Calculated properties

tetragonal LaOCl(001)/monoclinic Ga₂O₃(100) junction
functional: r²SCAN+rVV10
interfacial work of separation: 0.341 J m-2
minimum atom–atom distance between film and substrate: 2.71 angstrom
interfacial dipole shift: -0.383 eV

orthorhombic LiC(112)/cubic BaF₂(111) heterostructure
functional: r²SCAN+rVV10 with HSE06 band edges
barrier height for holes going from the film to the substrate: 3.41 eV
barrier height for electrons going from the substrate to the film: -0.779 eV

P42/mnm GeO2(100) on P-3m1 Tm2O2S(01-11)
functional: r²SCAN+rVV10
interfacial work of separation: 0.798 J m-2
minimum atom–atom distance between film and substrate: 1.80 angstrom
interfacial dipole shift: 0.956 eV

Cmce Ba5Sb4(001) on Pmn21 Te2SO7(010)
functional: r²SCAN+rVV10
interfacial work of separation: 0.698 J m-2
minimum atom–atom distance between film and substrate: 2.68 angstrom
interfacial dipole shift: -3.40 eV

cubic CoSi(100)/orthorhombic Cr₃C₂(001) junction
functional: r²SCAN+rVV10
interfacial work of separation: 4.01 J m-2
minimum atom–atom distance between film and substrate: 2.06 angstrom
Φ(film) − Φ(substrate): -0.152 eV

R-3m Al4C3(0001) on P-3m1 CaI2(0001)
functional: r²SCAN+rVV10
interfacial work of separation: 0.236 J m-2
minimum atom–atom distance between film and substrate: 3.50 angstrom
interfacial dipole shift: 0.184 eV

Fm-3m NbN(100) on Fm-3m Cu(111), fit 2
functional: r²SCAN+rVV10
interfacial work of separation: 2.05 J m-2
minimum atom–atom distance between film and substrate: 2.13 angstrom
Φ(film) − Φ(substrate): -1.94 eV

Fm-3m Cu(111) on Fm-3m RaF2(111)
functional: r²SCAN+rVV10 with HSE06 band edges
remark: this method failed a lab check: a barrier's change between two metals on one substrate
Schottky barrier height for electrons: 2.37 eV
Schottky barrier height for holes: 5.43 eV

Si/Si₁₋ₓGeₓ (x = 0.90625) heterostructure, strained to Si (001)
functional: HSE06 + SOC
barrier height for electrons going from the first layer to the second layer: 0.343 eV
barrier height for holes going from the first layer to the second layer: -0.953 eV
calculated bandgap of the first layer: 1.12 eV
calculated bandgap of the second layer: 0.513 eV

R-3m RbLuS2(10-11) on P42/mnm SnO2(100)
functional: r²SCAN+rVV10 with HSE06 band edges
barrier height for holes going from the film to the substrate: 2.42 eV
barrier height for electrons going from the substrate to the film: 2.80 eV

Fm-3m CaS(100) on I-42m Cu2CdSnS4(001)
functional: r²SCAN+rVV10 with HSE06 band edges
barrier height for holes going from the film to the substrate: -0.612 eV
barrier height for electrons going from the substrate to the film: 1.71 eV

β-In0.25Ga1.75O3/β-Al0.25In0.5Ga1.25O3 on β-Al0.5In0.5GaO3(010)
functional: a dielectric-dependent hybrid + SOC
remark: this method failed a lab check: barrier for holes
barrier height for holes going from the first layer to the second layer: -0.130 eV